Calculated properties

MnCo2Al (No. 131) was studied in PET-OMat-S (machine-learned potential), where its VRH shear modulus G equals 95.34 GPa, its Young's modulus E in the Hill approximation equals 245.2 GPa, its highest Gamma-point phonon wavenumber of the calculated cell equals 383.1 cm-1, its E − E(Fm-3m ordering) equals 35.36 meV atom⁻¹, its Hill-averaged Poisson ratio equals 0.286 and its polycrystalline longitudinal elastic wave velocity vl equals 6.654 km/s.
Nb6FePd (Pm-3) was studied in PET-OMat-S (machine-learned potential), where its VRH shear modulus G equals 65.03 GPa, its Young's modulus E in the Hill approximation equals 174.9 GPa, its elastic tensor component C11 equals 329.6 GPa, its elastic tensor component C12 equals 116.2 GPa, its elastic tensor component C44 equals 46.16 GPa and its Hill-averaged Poisson ratio equals 0.344.
Within PET-OMat-S (machine-learned potential), SnMn2SeS2 (C2/m) (remark: not the ground state) is found to have a VRH shear modulus G of 24.16 GPa, a Young's modulus E in the Hill approximation of 57.28 GPa, a Hill-averaged Poisson ratio of 0.185, a polycrystalline longitudinal elastic wave velocity vl of 3.442 km/s, a transverse acoustic velocity vT in polycrystalline form of 2.139 km/s and a Debye characteristic temperature from elastic data of 260.9 K.
Within PET-OMat-S (machine-learned potential), Zr2C (P-3m1) is found to have a VRH shear modulus G of 49.23 GPa, a Young's modulus E in the Hill approximation of 130.9 GPa, an elastic tensor component C11 of 264.5 GPa, an elastic tensor component C12 of 67.97 GPa, an elastic tensor component C13 of 55.50 GPa and an elastic tensor component C33 of 263.5 GPa.
LiAgAl2Se4 (I-4) was studied in MACE-MPA-0 (machine-learned potential), where its VRH shear modulus G equals 16.99 GPa, its Young's modulus E in the Hill approximation equals 44.82 GPa, its elastic tensor component C11 equals 57.42 GPa, its elastic tensor component C12 equals 31.23 GPa, its elastic tensor component C13 equals 35.71 GPa and its elastic tensor component C33 equals 52.28 GPa.
SrPdCl6 (R-3m) was studied in PET-MAD-S 1.6 (machine-learned potential) (remark: doubtful: it relaxed to a cell whose proportions differ from the given one's by over 8%), where its VRH shear modulus G equals 12.07 GPa, its Young's modulus E in the Hill approximation equals 27.35 GPa, its elastic tensor component C11 equals 20.14 GPa, its elastic tensor component C12 equals 0.41 GPa, its elastic tensor component C13 equals 8.23 GPa and its elastic tensor component C33 equals 57.95 GPa.
Within SevenNet-0 (machine-learned potential), MgHg2Se3 (No. 9) is found to have a VRH shear modulus G of 12.33 GPa, a Young's modulus E in the Hill approximation of 33.76 GPa, a Hill-averaged Poisson ratio of 0.369, a polycrystalline longitudinal elastic wave velocity vl of 3.098 km/s, a transverse acoustic velocity vT in polycrystalline form of 1.411 km/s and a Debye characteristic temperature from elastic data of 153.1 K.
Ti5W (No. 191) was studied in EAM (force field), where its VRH shear modulus G equals 45.43 GPa, its Young's modulus E in the Hill approximation equals 122.4 GPa, its elastic tensor component C11 equals 231.8 GPa, its elastic tensor component C12 equals 117.7 GPa, its elastic tensor component C13 equals 65.02 GPa and its elastic tensor component C33 equals 244.6 GPa.
Within PET-OMat-S (machine-learned potential), Mg3ZnSeS2Te (No. 5) is found to have a VRH shear modulus G of 18.54 GPa, a Young's modulus E in the Hill approximation of 49.29 GPa, a highest Gamma-point phonon wavenumber of the calculated cell of 351.6 cm-1, a relative energy taking the Pmm2 atomic ordering with 57% unlike-species pairs as zero of -2.315 meV atom⁻¹, a Hill-averaged Poisson ratio of 0.330 and a polycrystalline longitudinal elastic wave velocity vl of 4.698 km/s.
Within PET-MAD-S 1.6 (machine-learned potential), LaNbP2 (No. 166) (constrained to the LaHfP2 lattice) is found to have a VRH shear modulus G of 56.68 GPa, a Young's modulus E in the Hill approximation of 138.3 GPa, an elastic tensor component C11 of 147.4 GPa, an elastic tensor component C12 of 37.79 GPa, an elastic tensor component C13 of 56.86 GPa and an elastic tensor component C33 of 145.2 GPa.
Within SevenNet-l3i5 (machine-learned potential), Fe5CoNi4 (No. 65) is found to have a VRH shear modulus G of 70.17 GPa, a Young's modulus E in the Hill approximation of 189.1 GPa, a Hill-averaged Poisson ratio of 0.347, a polycrystalline longitudinal elastic wave velocity vl of 5.963 km/s, a transverse acoustic velocity vT in polycrystalline form of 2.883 km/s and a Debye characteristic temperature from elastic data of 430.3 K.
Ca2TiO4 (No. 91) was studied in SevenNet-l3i5 (machine-learned potential), where its VRH shear modulus G equals 39.22 GPa, its Young's modulus E in the Hill approximation equals 105.2 GPa, its elastic tensor component C11 equals 191.3 GPa, its elastic tensor component C12 equals 74.07 GPa, its elastic tensor component C13 equals 95.74 GPa and its elastic tensor component C33 equals 111.1 GPa.